Calculated properties

Formula  Case  Theory  Remark  Log10 of an upper bound on the high-pressure rate constant in s⁻¹ (300 °C)  Log10 of an upper bound on the high-pressure rate constant in s⁻¹ (400 °C)
gas-phase reaction Rh(iPr-amd)(CO)2 → Rh(iPr-amd)(CO) + CO  iPr-amd: N,N'-diisopropylacetamidinato  a collision-limit estimate on CCSD(T)//PBE0-D3(BJ)  not checked against measurements  -1.2  1.7